DFT results

LAK with a full core hole on r2SCAN geometries gives an O atom (neighbours Ga at 1.82 Å (which has 5 O), Ga at 1.85 Å (4 O), In at 2.30 Å (6 O), In at 2.62 Å (6 O)) in amorphous InGaZnO4 (cooled at 270 K/ps) (defect-free, quenched sample 2, 1 eV broadening, energy scale calibrated to ZnO's measured peak) (remark: not checked against measurements; a learned potential made the glass) a maximum cross section σ_max of the sole O K-edge absorption peak of 1.00 Mb.
r2SCAN predicts that a Ni(Ga) center in ZB gallium arsenide (total magnetization (μB): 2 for q = -1, 1 for q = -2) (remark: one charge would lose its carrier to a band) has a ΔQ (-1/-2) of 2.30 amu^½ Å and a maximum atomic displacement between charge states -1 and -2 of 0.11 Å.
r2SCAN gives C(O)-N(O) in bixbyite indium oxide (charge +3, C1 symmetry, atom: the defect's C, with 1 N, 2 O and 1 In as neighbours) an on-site force constant along the stiffest axis (all other atoms fixed) of 73.1 eV/Å², a middle eigenvalue of the on-site force-constant matrix with all other atoms held fixed of 47.7 eV/Å² and an on-site force constant along the softest direction (all other atoms fixed) of 22.5 eV/Å².
r2SCAN predicts that a Ga atom (bonded to 5 O; 3.38 Å from the defect) at interstitial H (charge -1; as a hydroxyl; nearest metals Ga at 2.5 Å, In at 2.7 Å, In at 3.0 Å, In at 3.0 Å and In at 3.3 Å) in non-crystalline In–Ga–Zn oxide with [In]:[Ga]:[Zn] = 3:1:1 (remark: such values missed their lab check; a learned potential made the glass; it may ionize in a larger cell; metals trap two of the electrons, and in HSE06 such forms are almost never as stable as charge +1; includes a lasting rearrangement of the glass) has a NQCC C_Q for Ga-71 of -11.5 MHz and a quadrupolar asymmetry of 0.41.
r2SCAN+rVV10 gives wurtzite Al0.67Sc0.33N with compensating vacancies on 2.08% of the cation sites and compensating vacancies on 2.08% of the N sites (stress-free, one quasi-random Al31Sc16N47 cell, single domain) an elastic stiffness coefficient c11 (Voigt notation) of 289 GPa, an elastic stiffness coefficient c12 (Voigt notation) of 145 GPa, an elastic stiffness coefficient c13 (Voigt notation) of 125 GPa, an elastic stiffness coefficient c33 (Voigt notation) of 181 GPa and an elastic stiffness coefficient c44 (Voigt notation) of 96 GPa.
PBEsol (partly with r2SCAN force constants) + T-matrix and Boltzmann transport gives a Cu(C) center in 4H-silicon carbide (4H, C(k) site, neutral charge state, 3 unpaired electrons, direction-averaged) (remark: the same calculation in r2SCAN missed its lab check; leaves out scattering by the defect's spin or reorientation; from a small supercell, whose images affect the defect strongly) a lattice thermal conductivity (LTC) with 1 × 10^17 defects/cm^3 at T = 300 K of 420 W/m-K, a κph (T = 300 K, n_def = 1 × 10¹⁸ cm⁻³) of 390 W/m-K, a phononic thermal conductivity at 300 K with 1 × 10¹⁹ defects per cubic centimetre of 303 W/m-K and a lattice thermal conductivity at 300 K for a defect concentration of 1 × 10²⁰ cm⁻³ of 157 W/m-K.
HSE06+D3(BJ) predicts that a vacant O site near the amorphous HfO2/monolayer MoS2 interface (interface 1, depth 5.2 Å into a-HfO2, 4 hafnium neighbors) (remark: one site in one model) has a net spin polarization N↑ − N↓ in charge state 0 of 0.00 μ_B and a minimum Hf–Hf distance across the vacancy (q = 0) of 3.21 Å.
r2SCAN+rVV10//rev-vdW-DF2 predicts that metal–ligand bond cleavage on Ir(111) (Ir(cyclo[C(CH2)CHCHCHCH])(chd)* → Ir(chd)* + cyclo[C(CH2)CHCHCHCH]*) (chd: 1,3-cyclohexadiene) (remark: this method puts whole depositions too far uphill) has a reaction energy at infinite separation of the adsorbed species of -0.70 eV.
r2SCAN + T-matrix and Boltzmann transport predicts that a B(Al) center in B3 aluminum antimonide (charge state 0, 1×10²⁰ defects per cm³) (remark: this method missed its lab check) has a lattice thermal conductivity reduction at 300 K of 44 % and a thermal resistivity increment ΔW (300 K) of 13 m K/kW.
rev-vdW-DF2 with HSE06 band edges predicts that a Na(i) center in molybdenite (molybdenum disulfide) (P63/mmc, No. 194) (chemical potentials referenced to the elemental phases) (remark: a lower state may be missing; not checked against measurements) has a midgap formation energy of -0.23 eV and a preferred defect charge q with the electron chemical potential at mid-gap of 1 e.
optB88-vdW//r2SCAN+rVV10 gives the reaction Hf(NMe2)4 → HfC8H24N4(H)* (in which the surface's O-H bond parts, with what it took from the surface in brackets; Hf(NMe2)4 = tetrakis(dimethylamido)hafnium) at a full inhibitor layer of trimethoxy(propyl)silane (bound by Si(nPr)(OMe)3 + H* → SiC5H13O2* + CH4O; 2.5 per nm²), less one molecule per cell, on amorphous HfO2 with 6.7 OH per nm² (1.19 nm² cell) (remark: not checked against measurements; one patch of a glass that a learned potential made) a transition-state energy referenced to the reactants at infinite separation of -0.67 eV, an energy barrier with respect to the adsorbed state of 0.53 eV, a shift of the transition-state energy by the inhibitor, inhibited less uninhibited surface, each at its best site of 1.61 eV and an E(adsorbed products) − E(separated reactants) of -1.16 eV.
CCSD(T)//ωB97X-D3(BJ) predicts that the gas-phase dissociative electron attachment e⁻ + Nb(O)Me2 → NbMe2 + O⁻ (remark: not checked against measurements; some of this molecule's thresholds have a large triples correction) has a 0 K thermochemical threshold energy of 6.53 eV.
rev-vdW-DF2 gives the reaction cyclo[CH(SiI2)CHCHCHCH]* → cyclo[CH(SiI)CHCHCHCH]* + I* on Si-terminated NbSi2(10-12) (remark: not checked against measurements; a bond is so stretched that an adsorbate may be little more than its pieces) a reaction energy at infinite separation of the adsorbed species of -0.22 eV.
r2SCAN predicts that cobalt disilicide (Fm-3m, No. 225) (fluorite-type structure, under a constant hydrostatic pressure of 8 GPa, in shear on (001) along [110], other stresses relaxed, stress and strain counted from the hydrostatic state) has a lowest phonon frequency at 10.5% shear strain (small-supercell wavevectors, translational modes excluded, negative if imaginary) of -0.30 THz.
r2SCAN+rVV10 gives polar orthorhombic (Pca21) HfO2 with Sr on 6.25% of the cation sites and compensating vacancies on 3.12% of the O sites ((111) film at 0% biaxial strain, one quasi-random Hf30Sr2O62 cell, single domain, axis 1 the long one and 3 along the polarization as counted from fluorite) (remark: not checked against measurements) a d33,f along the film normal of -3.24 pm/V.
rev-vdW-DF2 predicts that CH2CHC(O)CHC(a) → CHCHC(O)CHC(a) + H(a) on the Ru(0001) facet (remark: this method missed its lab check) has a transition-state energy relative to the adsorbed reactant of 0.43 eV.
transition-state theory on rev-vdW-DF2//r2SCAN+rVV10 predicts that the reaction InCp → C5H4In* + H* (by C-H scission; InCp = (cyclopentadienyl)indium) on bare Mo(110) (1.12 nm² cell, gas at 10 Pa) (remark: this method missed its lab check on sticking probabilities; a higher saddle may lie on the way; with estimated vibrations) has a log10 of the reverse rate constant in s⁻¹ at 250 °C of 4.9 and a log10 γ (γ = reaction probability per collision) at 250 °C of 0.0.
r2SCAN+rVV10 gives XeF2 adsorbed on fluorinated β-Ga2O3(010), with 2.9 terminal F and 8.7 bridging F per nm² (coverage 0.73 per nm², intact) (remark: the surface is metastable, as it has a lower form) a shortest F_ads–Ga_surf bond distance of 1.91 Å and a largest change in Xe-F bond length on adsorption of 0.154 Å.
rev-vdW-DF2 on r2SCAN+rVV10 geometries gives the reaction Si-N + H2O → Si-OH + H-N of one molecule with one Si-N bond in SiN:H (amorphous, H content 20 at.%, model Si44N62H26) (site: one bond selected for low TS energy, length: 1.74 Å, attacked Si neighbours: 4 N, leaving N neighbours: 1 H + 2 Si, angles to the bond at N: 115°, 124°) (remark: not checked against measurements; the glass is a bond-switching model) an energy of the unreacted molecule adjacent to the bond vs. the isolated molecule and guest-free glass of 0.20 eV.
rev-vdW-DF2//r2SCAN+rVV10 predicts that the etch reaction ZnCl2(s) + 2 CH3OH(g) → Zn(OCH3)2(g) + 2 HCl(g) of bulk ZnCl2 crystal (Pna21) (remark: only r2SCAN+rVV10 has a lab check's verdict) has an overall reaction energy per removed atom of 3.23 eV.
r2SCAN with HSE06 band edges predicts that a Se(O) center in polar orthorhombic zirconia (occupying 4a, 3 Zr + 1 O coordination at an average 2.23 Å, most favourable growth limit (Se at -1.51 eV, O at -4.73 eV relative to the elements)) (remark: not checked against measurements) has an energy of formation for net charge +3 with the electron chemical potential at the VBM of -1.80 eV, an energy of formation for net charge +2 with the electron chemical potential at the VBM of -0.80 eV, an energy of formation for net charge +1 with the electron chemical potential at the VBM of 1.38 eV, an energy of formation for net charge 0 with the electron chemical potential at the VBM of 3.28 eV and a midgap formation energy of 3.28 eV.
RPBE//r2SCAN+rVV10 gives the reaction SiH3Cl(g) → SiH2Cl* + H* (dissociative adsorption) at the two atoms of one dimer (bare Ge and bare Ge) on otherwise H-covered Si(001)-2×1 (2.36 nm² cell) (remark: not checked against measurements) an E_ads before reaction (negative = bound) of 0.06 eV and an energy of the product relative to the separated reactants of -1.09 eV.
r2SCAN ΔSCF gives an In atom (neighbours O at 2.12, 2.15, 2.17 and 2.26 Å; H at 1.85 Å; nearest metal Zn at 3.14 Å; 1.85 Å from the defect) at an O vacancy holding two H (charge 0; as two H on metals; the missing O was bonded to 1 In, 1 Ga and 1 Zn; nearest metals Zn at 1.9 Å, Ga at 1.9 Å, In at 2.3 Å, Zn at 3.4 Å and Zn at 3.5 Å) in non-crystalline In–Ga–Zn oxide with [In]:[Ga]:[Zn] = 5:1:6 (remark: not checked against measurements; a learned potential made the glass) an In 3d core-level binding energy shift relative to the In average in the defect-free film of 0.11 eV.
PBEsol gives CsCl-type LaZn (r2SCAN-relaxed structure) (remark: the lattice has imaginary phonons at 295 K in one or more functionals) an average carrier speed at the Fermi level of 5.26 ×10⁵ m/s.
rev-vdW-DF2 gives breakdown of Co(CH2CHCH2)(CO)2 already adsorbed on Co/Si-terminated CoSi(100) into Co(CO)2* and CH2CHCH2* (remark: this method missed its lab check) a transition-state energy relative to the adsorbed reactant of 0.74 eV.
CCSD(T)//ωB97X-D3(BJ) predicts that HfCl2(NH2) → HfCl(NH2) + Cl (gas phase) (remark: not checked against measurements; the spin-orbit correction may lower a closed shell slightly too much) has a bond dissociation energy D_0 of 5.06 eV.
PBEsol gives the step along [1-10] on the (110) surface of NiAl (Pm-3m) (unreconstructed, one layer high, from the vicinal (5 5 -1) surface with terraces 14.3 Å wide, lowest-energy edge termination in PBEsol at midway chemical potentials, whose least coordinated atom is Al with 7 neighbours, with 0.5 more Al atoms per period than the crystal and its terraces would have, mean over the Al atoms with 10 neighbours within 2.98 Å) an outward displacement from the bulk position normal to the vicinal surface of 0.09 Å and a mean bond strain with respect to the bulk crystal of 1.0 %.
PBEsol predicts that polar orthorhombic (Pca21) HfO2 with Ca on 3.12% of the cation sites and Nb on 6.25% of the cation sites (stress-free, one quasi-random Hf29Nb2CaO64 cell) (remark: not checked against measurements) has a calculated bandgap (counting any defect levels) of 3.09 eV.
r2SCAN-D4//ωB97X-D3(BJ) gives CF2I2 → CFI2 + F (gas phase) (remark: not checked against measurements) a bond dissociation energy D_0 of 4.59 eV.
r2SCAN predicts that P on Rh's site in Rh (Fm-3m) has a relaxation volume V_rel calculated with a supercell of 216 lattice sites of -1.9 Å^3, a nearest defect atom–Rh distance of 2.66 Å and a Bader charge on the P point-defect atom of -0.10 e.
transition-state theory on ωB97M-V//r2SCAN+rVV10 predicts that tricarbonyl(trimethylenemethane)ruthenium adsorbed on a full inhibitor layer of (dimethylamino)trimethylsilane (bound by SiMe3(NMe2) + H* → SiC3H9* + C2H7N; 3.4 per nm²), less one molecule per cell, on amorphous TiO2 film surface with an areal OH density of 4.1/nm² (lateral cell area 1.46 nm², under 10 Pa of gas) (remark: not checked against measurements; one patch of a glass that a learned potential made; with estimated vibrations) has a log10 θeq of the intact molecule at 250 °C, neglecting reactions of -8.1.
r2SCAN ΔSCF on r2SCAN+rVV10 geometries gives a Co atom (in a molecule with no bond to the surface; bonded to 7 C) of intact adsorbed CoCp(CO)2 on am-SiO2 with a surface OH concentration of 4.1 per nm² (θ = 0.69 nm⁻²) (remark: its lab check passed, but had no case like this; one small patch, and a learned potential made the glass; the surface is metastable, as it has a lower form; its calibration, in a metal, may not carry over; less sure for a transition metal in a compound) a binding energy Eb of the cobalt 2p3/2 level with respect to the vacuum level of the surface without adsorbates (calibrated to one measured line) of 786.28 eV.